DFT results

r2SCAN run on a-InGaZnO₄ obtained at a quenching rate of 270 K ps⁻¹, In atom (with a share of the trapped electrons; neighbours O at 2.05, 2.19, 2.25 and 2.27 Å; nearest metal Zn at 2.93 Å; 1.76 Å from the defect) at an O vacancy (charge 0; the missing O was bonded to 2 In and 1 Zn; nearest metals Zn at 1.7 Å, In at 1.8 Å, In at 2.3 Å, Ga at 3.2 Å and Ga at 3.2 Å) (remark: not checked against measurements; a learned potential made the glass; with the core hole its sign may differ) finished: initial-state In 1s binding-energy shift (relative to its element's mean in the defect-free film) = -0.21 eV, initial-state In 1s binding-energy shift (relative to the same atom without the defect) = 0.26 eV